Simulation summary

PBE0 predicts that In6AlP6Sb (R3m) has a theoretical largest Eg near the Fermi energy of 0.550 eV and a theoretical gap between the highest occupied and lowest unoccupied levels of 0.550 eV.
DFT (LDA) gives Hf2N2O (C2/m) a theoretical largest Eg near the Fermi energy of 1.915 eV and a theoretical gap between the highest occupied and lowest unoccupied levels of 1.915 eV.
HSEsol predicts that neutral V_O (4-fold site) in BaMnS₂O₈ (R3̄, rhombohedral) (supercell size: 36 atoms) has a theoretical largest Eg near the Fermi energy of 5.773 eV, a theoretical gap between the highest occupied and lowest unoccupied levels of 5.773 eV, a net spin magnetisation per cell of 15 μB and a largest local magnetic moment (spin contribution) of 4.486 μB.
SCAN0 predicts that Se_F in potassium tetrafluorobromate(III) (KBrF₄) (I4/mcm, tetragonal) (1 in every 16 substituted) has a theoretical largest Eg near the Fermi energy of 3.200 eV, a theoretical gap between the highest occupied and lowest unoccupied levels of 3.200 eV, a net spin magnetisation per cell of 1 μB and a largest local magnetic moment (spin contribution) of 0.556 μB.
DFT-HSE06 predicts that Fe_Ta in tantalum(V) oxide (Ta₂O₅) (Cmmm, orthorhombic) (1 in every 8 substituted) has a theoretical largest Eg near the Fermi energy of 1.321 eV, a theoretical gap between the highest occupied and lowest unoccupied levels of 1.321 eV, a net spin magnetisation per cell of 3 μB and a largest local magnetic moment (spin contribution) of 2.380 μB. In experiments on Ta2O5 (phase not stated), the band gap is 4.0 eV (n-type).
r²SCAN0 gives GaAl₅Sb₆ (R3, rhombohedral) a theoretical largest Eg near the Fermi energy of 2.273 eV and a theoretical gap between the highest occupied and lowest unoccupied levels of 2.273 eV.
DFT-HSE06 gives Mg2Cd2STe3 (Pm) a theoretical largest Eg near the Fermi energy of 1.800 eV and a theoretical gap between the highest occupied and lowest unoccupied levels of 1.800 eV.
HSE06+D3 predicts that HfSnPtS₆ (P3m1, trigonal) has a theoretical largest Eg near the Fermi energy of 1.587 eV and a theoretical gap between the highest occupied and lowest unoccupied levels of 1.587 eV.